First-principles data

1. amorphous HfO2 surface with an OH density of 6.7 nm⁻², reaction [C5H7O2]* + HfCl4 → Cl* + [C5H7O2]HfCl3* at a full inhibitor layer of acetylacetone (enol) (bound by Hacac + OH* → C5H7O2* + H2O; 3.3 per nm²), 10 Pa gas pressure, 1.19 nm² cell: transition-state theory on r2SCAN+rVV10 (remark: not checked against measurements; from a constrained structure, not a true saddle; one patch of a glass that a learned potential made; the top may be a constrained point on the way into the layer; with estimated vibrations) log10 of the forward rate per site in s⁻¹, ignoring the reverse reaction (250 °C) 3.6
2. clean TiN(100) surface, reaction RuO4 → RuO3* + O* at a full inhibitor layer of diethyl sulfide (bound by Et2S → C2H5S* + C2H5*; 2.2 per nm²), less one molecule per cell,, 10 Pa gas pressure, 1.78 nm² cell: transition-state theory on optB88-vdW//r2SCAN+rVV10 (remark: not checked against measurements; from a constrained structure, not a true saddle; no saddle was found; other bonds change too; with estimated vibrations) log10 of the net rate per site in s⁻¹, ignoring competing reactions (150 °C) 4.3, log10 of the net rate per site in s⁻¹, ignoring competing reactions (250 °C) 4.3, log10 of the net rate per site in s⁻¹, ignoring competing reactions (350 °C) 4.2
3. clean Ru(0001) surface, reaction Hf(NMe2)4 → C8H23HfN4* + H* (by C-H scission; Hf(NMe2)4 = tetrakis(dimethylamido)hafnium) at a full inhibitor layer of CF3C2H4SH (bound by CF3C2H4SH → C3H4SF3* + ½ H2; 5.7 per nm²), less one molecule per cell,, 10 Pa gas pressure, 1.57 nm² cell: transition-state theory on optB88-vdW//r2SCAN+rVV10 (remark: not checked against measurements; a product has no bond to the surface, and might desorb; an unconfirmed saddle; assumes that the H is carried off; the reference layer relaxed to a lower form; with estimated vibrations) log10 of the net rate per site in s⁻¹, ignoring competing reactions (150 °C) -16.8, log10 of the net rate per site in s⁻¹, ignoring competing reactions (250 °C) -14.8, log10 of the net rate per site in s⁻¹, ignoring competing reactions (350 °C) -13.5
4. dehydrated surface of amorphous SiO2 bearing strained, exposed Si centers and 1.4 free OH groups per square nanometer, reaction O-[C3H9Si]* + HfCl4 → O-HfCl3* + [C3H9Si]Cl at a full inhibitor layer of (dimethylamino)trimethylsilane (bound by SiMe3(NMe2) → SiC3H9* + C2H6N*; 0.7 per nm²), surface cell area 1.45 nm²: ωB97M-V//r2SCAN+rVV10 (remark: not checked against measurements; one patch of a glass that a learned potential made; the slab has a lower form) transition-state energy (relative to the separated reactants) 1.05 eV, activation barrier (from the adsorbed state) 2.11 eV, reaction energy (from the separated reactants to the adsorbed products) 0.21 eV, reaction energy (from the separated reactants to the separated products) 0.07 eV
5. clean W(110) surface, reaction Hf(NMe2)4 → C8H23HfN4* + H* (by C-H scission; Hf(NMe2)4 = tetrakis(dimethylamido)hafnium) at a full inhibitor layer of phenylphosphonic acid (bound by PhPO3H2 → PC6H6O3* + ½ H2; 2.0 per nm²), surface cell area 1.48 nm²: optB88-vdW//r2SCAN+rVV10 (remark: not checked against measurements; an unconfirmed saddle; other bonds change too; the true top may be higher) transition-state energy (relative to the separated reactants) -0.99 eV, shift of the transition-state energy by the inhibitor (inhibited less uninhibited surface, each at its best site) 1.93 eV
6. clean Cu(111) surface, reaction Ru(PhEt)(Et-chd) → Ru(Et-chd)* + PhEt* (Ru(PhEt)(Et-chd) = (1-ethyl-1,4-cyclohexadiene)(ethylbenzene)ruthenium) at a full inhibitor layer of acetylacetone (enol) (bound by Hacac → C5H7O2* + ½ H2; 2.7 per nm²), less one molecule per cell,, surface cell area 1.48 nm²: optB88-vdW//r2SCAN+rVV10 (remark: not checked against measurements; from a constrained structure, not a true saddle; the inhibitors move aside, over an unknown barrier) transition-state energy (relative to the separated reactants) -0.98 eV, activation barrier (from the adsorbed state) 0.40 eV, shift of the transition-state energy by the inhibitor (inhibited less uninhibited surface, each at its best site) -0.65 eV